With PET-MAD-S 1.6 (machine-learned potential), we obtain for MgO2Zn (R3m) (-1% biaxial strain parallel to (0001)) an orientation-averaged phonon thermal conductivity at room temperature of 45.21 W/m·K, a κL perpendicular to c at room temperature of 51.03 W/m·K, a κL along the c axis at room temperature of 33.58 W/m·K and a direction-averaged lattice contribution to the thermal conductivity at room temperature with every element isotopically pure of 49.48 W/m·K.
Calculations on NiAs-type magnesium sulfide (P63/mmc) with PET-MAD-S 1.6 (machine-learned potential) yield an orientation-averaged phonon thermal conductivity at room temperature of 10.62 W/m·K, a κL perpendicular to c at room temperature of 10.04 W/m·K, a κL along the c axis at room temperature of 11.77 W/m·K and a direction-averaged lattice contribution to the thermal conductivity at room temperature with every element isotopically pure of 11.26 W/m·K.